DFT results

According to r2SCAN, Ca2TiSnPN3 [Pm] has a mean distance from the Ti site to its 3 nearest neighbours of 2.044 Å.